formula; space group; system; functional; e²qQ/h of ²⁷Al [MHz]; Voronoi spin population of the atom [electrons]
wurtzite AlN; P63mc; Mn on Al's site, charge +2, spin 1, about C3v symmetry, nucleus: Al with 4 N at 1.89 Å, 5.02 Å from the atom with the most spin; r2SCAN on HSE06 geometries; -0.10; 0.000